Calculated properties

[DFT (r2SCAN)] zinc-blende beryllium oxide (remark: without LO-TO splitting): highest optical phonon frequency at Γ = 701 cm⁻¹; vs measured: BeO (bromellite, P63mc): highest zone-centre phonon = 1097 cm⁻¹ (Raman)
[hybrid DFT (HSE06)] Ga3AlAsSb3 (P3m1) (remark: without LO-TO splitting): highest optical phonon frequency at Γ = 334 cm⁻¹
[DFT (r2SCAN)] BaRhAsO6 (P312), at the lattice parameters of BaRhSbO6 (remark: without LO-TO splitting): highest optical phonon frequency at Γ = 669 cm⁻¹
[DFT (r2SCAN)] Ga3AsSb2 (P3m1) (remark: without LO-TO splitting): highest optical phonon frequency at Γ = 252 cm⁻¹
[hybrid DFT (HSE06)] Bi2O2Se (I4/mmm), +1% biaxial strain in the (100) plane (remark: without LO-TO splitting): highest optical phonon frequency at Γ = 434 cm⁻¹
[MACE-MPA-0 (machine-learned potential)] Ti2W2GeSi (P4mm) (remark: without LO-TO splitting): highest optical phonon frequency at Γ = 366 cm⁻¹
[PET-OMat-S (machine-learned potential)] Ga4Al2N4SbP (Cm), -1.5% biaxial strain in the (100) plane (remark: without LO-TO splitting): highest optical phonon frequency at Γ = 681 cm⁻¹
[DFT-PBEsol] La2InSn3Al4 (Amm2) (remark: without LO-TO splitting): highest optical phonon frequency at Γ = 268 cm⁻¹
[PET-MAD-S 1.6 (machine-learned potential)] NbWV2Ge2 (P4mm) (remark: without LO-TO splitting): highest optical phonon frequency at Γ = 324 cm⁻¹
[rev-vdW-DF2] Nb3Te2 (I4/mmm), +2% biaxial strain in the (001) plane (remark: without LO-TO splitting): highest optical phonon frequency at Γ = 257 cm⁻¹
[DFT-PBEsol] InAl3PSb3 (R3m), -3% uniaxial strain parallel to [11-20] (remark: without LO-TO splitting): highest optical phonon frequency at Γ = 419 cm⁻¹
[DFT-PBEsol] Hg4SSeTe2 (P3m1) (remark: without LO-TO splitting): highest optical phonon frequency at Γ = 242 cm⁻¹
[MACE-MPA-0+D3(BJ) (machine-learned potential)] ScBrI2 (C2/m), pressurized to 1.5 GPa (remark: without LO-TO splitting): highest optical phonon frequency at Γ = 265 cm⁻¹
[SevenNet-l3i5 (machine-learned potential)] Hg5Se2Te3 (R3m) (remark: without LO-TO splitting): highest optical phonon frequency at Γ = 156 cm⁻¹
[r²SCAN+D3(BJ)] Zr2SnAsTe2 (P-4m2) (remark: without LO-TO splitting): highest optical phonon frequency at Γ = 218 cm⁻¹
[SevenNet-0+D3(BJ) (machine-learned potential)] BaSiSe3 (C2/m) (remark: without LO-TO splitting): highest optical phonon frequency at Γ = 421 cm⁻¹